First-principles data

r2SCAN on HSE06 geometries predicts that the Ta_Al defect in corundum (alumina) (charge -1, spin 3/2, about C3 symmetry, nucleus: Al with 6 O at 1.79 to 2.01 Å, 3.24 Å from the atom with the most spin, mean of 3 alike) (remark: the isotropic part lacks core polarization) has an isotropic ²⁷Al HFCC of 4.70 MHz and a b(²⁷Al) = (A∥ − A_iso)/2 of 0.45 MHz. PBEsol on HSE06 geometries predicts that the Hf_Al–Ga_Al pair in wurtzite aluminum nitride (P63mc, #186) (charge 0, spin 1/2, about C1 symmetry, nucleus: Al with 4 N at 1.90 to 1.92 Å, 2.97 Å from the atom with the most spin) (remark: the isotropic part lacks core polarization) has an isotropic ²⁷Al HFCC of 22.0 MHz and a b(²⁷Al) = (A∥ − A_iso)/2 of 7.08 MHz.